DFT results

| Crystal | Symmetry | Method | ion-clamped dielectric constant (r²SCAN) | measured |
|---|---|---|---|---|
| MgO | Fm-3m | r2SCAN | 3.00 | electronic permittivity = 2.95 (table mostly at 300 K) |
| monoclinic ordered In0.25Ga0.75N | Cm | r2SCAN | 6.02 | - |
| BaYF5 | C2/c | r2SCAN | 2.43 | - |
| trigonal SnZn4Mg7O12 | P3m1 | r2SCAN | 4.40 | - |
| Ba2LuSbO6 | Fm-3m | r2SCAN | 4.02 | - |
| orthorhombic TiLa2O5 | - | r2SCAN | 4.24 | - |
| monoclinic InZn3AgS5 | P2_1 | r2SCAN | 5.77 | - |
| cubic In5CuS8 | F-43m | r2SCAN | 7.50 | - |
| monoclinic ordered Mg0.4Hg0.2Zn0.4Se | C2 | r2SCAN | 5.94 | - |
| wurtzite aluminum nitride | P6_3mc | r2SCAN | 4.20 | electronic permittivity = 4.6 |
| orthorhombic Cd2MgSe3 | Imm2 | r2SCAN | 5.54 | - |
| BaZnO2 | P3121 | r2SCAN | 3.88 | - |
| LaAlGe2O7 | P21/c | r2SCAN | 3.45 | - |
| YSb3Se6 | P21/m | r2SCAN | 14.60 | - |
| monoclinic In3YN4 | Cm | r2SCAN | 7.28 | - |
| hexagonal GaLuO3 | P6_3cm | r2SCAN | 3.96 | - |
| Cd2ZnSe3 | Imm2 | r2SCAN | 6.52 | - |
| Tl2Cu2ZrTe4 | C222 | r2SCAN | 10.56 | - |
| orthorhombic potassium thioantimonate | - | r2SCAN | 3.71 | - |
| wurtzite gallium nitride | - | r2SCAN | 5.40 | electronic permittivity = 5.35 (hexagonal, 298 K) |
| monoclinic TaGa11La6O28 | C2 | r2SCAN | 3.88 | - |
| cubic titanium(IV) carbonate (Ti(CO3)2) | Pa-3 | r2SCAN | 4.00 | - |
| monoclinic BiCaO2Cl | P2_1/m | r2SCAN | 3.78 | - |
| Ag2CdGeTe2S2 | C2 | r2SCAN | 8.66 | - |
| tetragonal ordered CdTe0.2Se0.8 | I-4 | r2SCAN | 6.77 | - |
| tetragonal PrSF | P4/nmm | r2SCAN | 5.33 | - |
| SiTeS | P21/c | r2SCAN | 6.23 | - |
| monoclinic In2Hg3Te6 | C2 | r2SCAN | 10.70 | - |
| Mg3Te2Se | Cmc21 | r2SCAN | 4.78 | - |
| orthorhombic SnAg2BaS4 | I222 | r2SCAN | 6.14 | - |
| cubic Al2Ca3Si3O12 | Ia-3d | r2SCAN | 3.05 | - |
| orthorhombic Lu6Ba4O13 | Iba2 | r2SCAN | 3.89 | - |